First-principles data

## Pt₇Ni₂ intermetallic (#162)
r2SCAN results
lattice parameter along the a axis: 4.769 Å
cell parameter along the c axis: 6.654 Å
D_calc: 18.79 g cm⁻³
mean nearest-neighbour (NN) spacing: 2.662 Å
minimum atomic pair distance r_min: 2.659 Å

## ordered Mg₁.₅Cd₀.₅SnO₄ (#44), chlorine atom occupying an oxygen lattice site (next to 1 Cd, 2 Mg and 1 Sn), 1 in 16
r2SCAN results
lattice parameter along the a axis: 6.301 Å
b-axis length: 6.379 Å
cell parameter along the c axis: 8.838 Å
average nearest-neighbor distance at the 4-coordinate dopant site: 2.542 Å
lattice volume change on a per-atom basis: 4.517 %